tetragonal TaMoN (space group P4/nmm) | optB88-vdW | electronic DOS in a window of about ±0.4 eV centered on the Fermi energy: 0.286 states/eV per atom
monoclinic MgZnGa(100) slab (space group C2/m), 11.3-Å-thick slab | PBEsol | work function: 3.8 eV
PdTe, (11-20) film, about 10 Å thick, with Pt for the outermost Pd | LDA | work function: 5.0 eV
monoclinic K₂MoCl₄Br₂ (space group C2/m) | PET-OMat-S (machine-learned potential) | mean atomic volume: 30 Å3/atom
monoclinic ordered Ga₀.₃₇₅Al₀.₆₂₅P₀.₆₂₅As₀.₃₇₅ (space group Cm), neutral V_P (site 4 of 5), 32-atom simulation cell | HSE06 (remark: doubtful) | calculated largest energy gap near the Fermi level: 0.636 eV | net μ_spin per cell: 0.500 μB | largest atomic spin magnetic moment: 0.051 μB
monoclinic Nb₂CoSi₂ (space group C2/m), Pt_Co, substituted fraction x = 1/6 | r2SCAN | substitution energy E_sub: -0.1 eV
tetragonal Co₂ZrSi₂ (space group I4/mmm), Sc_Co, substituted fraction x = 1/10 | PBEsol | electronic DOS in a window of about ±0.4 eV centered on the Fermi energy: 0.567 states/eV per atom
CaRh3GaGe (space group P-6m2), neutral Ga-on-Ge antisite, 36-atom cell, from the pure elements | MACE-MPA-0 (machine-learned potential) | E_f: 0.2 eV
AuAgIn (space group P4/nmm), (100) surface, 8.9 Å film | HSE06 (remark: doubtful) | electronic DOS in a window of about ±0.2 eV centered on the Fermi energy: 0.252 states/eV per atom
triclinic CuZn₂P₂O₈ (space group P1̄) | BEEF-vdW (remark: doubtful) | electron effective mass: 3.90 m_0
Mn₈N, slab cut parallel to the (111) plane, ~8 Å thick, outermost Mn replaced by Fe | PBEsol (remark: doubtful) | electronic DOS in a window of about ±0.2 eV centered on the Fermi energy: 1.111 states/eV per atom | spin polarization near the Fermi level: -3.72 % | largest atomic spin magnetic moment: 2.614 μB
tetragonal MgY₄Ga₃ (space group P4/mmm), neutral V_Ga (site 2 of 3), 32-atom supercell, referenced to the pure elements | r²SCAN+D3(BJ) | E_f: 2.7 eV
Hf3N (space group P6322), (11-20) surface, 8.3 Å film | HSE06 | calculated E_g: 0.0 eV
NaFeGe2O6 (space group C2/c) | PBEsol+DMFT (remark: not the ground state) | maximum PM-phase persistent d-shell moment: 4.723 μB | highest instantaneous on-site magnetic moment of the d electrons: 4.748 μB
trigonal GaBAs₂ (space group P3m1), Se_As (site 3 of 6), substituted fraction x = 1/24 | PBEsol (remark: doubtful: the moment doesn't fit the electron count, so bands are partly filled on this k-mesh) | net μ_spin per cell: 0.556 μB | largest atomic spin magnetic moment: 0.055 μB
orthorhombic KTlSe₃ (space group Cmc2₁) | WC (remark: doubtful: it includes the strain energy of another functional's geometry) | formation energy from the elements: -0.5 eV atom⁻¹
orthorhombic InGa₂Al₃As₆ (space group Pmm2), neutral Asᵢ, 24-atom supercell, referenced to the pure elements | r2SCAN | E_f: 3.2 eV
rhombohedral LaTlSSe (space group R3m) | r2SCAN | electron effective mass: 1.02 m_0
hexagonal Sc₂AsSe (space group P6₃/mmc), Bi_Sc, 6.25% Bi substitution | LDA | electronic DOS in a window of about ±0.4 eV centered on the Fermi energy: 0.452 states/eV per atom
Ta2NbGa2 (space group P4/mbm), (100) surface, 3.4 Å film | r2SCAN | electronic DOS in a window of about ±0.2 eV centered on the Fermi energy: 0.868 states/eV per atom
tetragonal YCo₂Ge₂(100) slab (space group I4/mmm), 7.8-Å-thick slab | r2SCAN | surface formation energy: 2.0 J/m2
tetragonal CoNi₃Cu₂ (space group P4mm) | PET-OMat-S (machine-learned potential) | formation energy from the elements: 0.0 eV atom⁻¹
tetragonal Ta₄CoSi(101) slab (space group P4/mcc), 5.8-Å-thick slab | HISS | calculated E_g: 0.0 eV
rhombohedral Ti₃Pd₄ (space group R3̄), Cu_Pd (8-fold site), substituted fraction x = 1/16 | PBEsol+DMFT | maximum PM-phase persistent d-shell moment: 0.262 μB | highest instantaneous on-site magnetic moment of the d electrons: 1.651 μB